First-principles data

r²SCAN run on orthorhombic F2O5Si3 (space group Ama2, #40) finished: clamped-ion dielectric permittivity ε(∞) = 1.62, frequency of the lowest-lying optic mode at the zone centre = 27 cm^-1, top of the phonon spectrum at Γ with the LO–TO correction applied = 1226 cm^-1
PBEsol+U run on Mn2F5 (space group C2/m) finished: clamped-ion dielectric permittivity ε(∞) = 3.85, frequency of the lowest-lying optic mode at the zone centre = 42 cm^-1, top of the phonon spectrum at Γ with the LO–TO correction applied = 631 cm^-1
HSE run on rhombohedral rubidium yttrium chloride (Rb3YCl6) (space group R-3c, #167) finished: clamped-ion dielectric permittivity ε(∞) = 2.27, frequency of the lowest-lying optic mode at the zone centre = 34 cm^-1, top of the phonon spectrum at Γ with the LO–TO correction applied = 282 cm^-1
r²SCAN run on HfGeO4 (space group I41/a) finished: clamped-ion dielectric permittivity ε(∞) = 4.34, frequency of the lowest-lying optic mode at the zone centre = 144 cm^-1, top of the phonon spectrum at Γ with the LO–TO correction applied = 830 cm^-1
HSE run on KSc(CO3)2 (space group R-3) finished: clamped-ion dielectric permittivity ε(∞) = 2.59, frequency of the lowest-lying optic mode at the zone centre = 112 cm^-1, top of the phonon spectrum at Γ with the LO–TO correction applied = 1629 cm^-1
r²SCAN run on tetragonal ClF7Sn2 (space group P4mm, #99) finished: clamped-ion dielectric permittivity ε(∞) = 2.38
r²SCAN run on orthorhombic BrOSc (space group Pmmn, #59) finished: clamped-ion dielectric permittivity ε(∞) = 3.82
PBE+U run on cubic rubidium palladium chromium fluoride (RbPdCrF6) (space group F-43m, #216) finished: clamped-ion dielectric permittivity ε(∞) = 3.15, frequency of the lowest-lying optic mode at the zone centre = 69 cm^-1, top of the phonon spectrum at Γ with the LO–TO correction applied = 552 cm^-1
HSE run on rhombohedral AlC2LiO6 (space group R-3, #148) finished: clamped-ion dielectric permittivity ε(∞) = 2.67, frequency of the lowest-lying optic mode at the zone centre = 211 cm^-1, top of the phonon spectrum at Γ with the LO–TO correction applied = 1671 cm^-1
r²SCAN run on tetragonal radium strontium oxide (Ra7SrO8) (space group P4/mmm, #123) finished: clamped-ion dielectric permittivity ε(∞) = 3.93
r²SCAN run on monoclinic potassium fluoride (K35F39) (space group P2/m, #10) finished: clamped-ion dielectric permittivity ε(∞) = 1.96
r²SCAN run on monoclinic potassium copper chloride (KCuCl2) (space group C2/m, #12) finished: clamped-ion dielectric permittivity ε(∞) = 2.75
r²SCAN run on trigonal cesium platinum oxide (CsPt2O3) (space group P-3m1, #164) finished: clamped-ion dielectric permittivity ε(∞) = 5.58
PBEsol+U run on rhombohedral strontium iron zirconium oxide (Sr4Fe3ZrO12) (space group R-3, #148) finished: clamped-ion dielectric permittivity ε(∞) = 10.70, frequency of the lowest-lying optic mode at the zone centre = 24 cm^-1, top of the phonon spectrum at Γ with the LO–TO correction applied = 779 cm^-1
r²SCAN run on rhombohedral radium lanthanum bismuth oxide (Ra2LaBiO6) (space group R-3, #148) finished: clamped-ion dielectric permittivity ε(∞) = 4.51, frequency of the lowest-lying optic mode at the zone centre = 23 cm^-1, top of the phonon spectrum at Γ with the LO–TO correction applied = 648 cm^-1
PBEsol+U run on trigonal lithium manganese vanadium chloride (LiMnVCl6) (space group P312, #149) (remark: relaxed again to a c axis 8% longer than its try's) finished: clamped-ion dielectric permittivity ε(∞) = 3.34, frequency of the lowest-lying optic mode at the zone centre = 76 cm^-1